Calculated properties

reduced-density amorphous InGaZnO4 (ρ = 5.53 g cm⁻³), Ga atom (bonded to 4 O; 3.95 Å from the defect) at an O vacancy (charge +2; the missing O was bonded to 2 In and 1 Ga; nearest metals In at 2.2 Å, Ga at 2.3 Å, In at 2.4 Å, In at 3.3 Å and Ga at 3.6 Å); HSE06 on r2SCAN geometries (remark: such values missed their lab check; a learned potential made the glass; the sign means little, as η is near 1); ⁷¹Ga QCC (C_Q): -10.7 MHz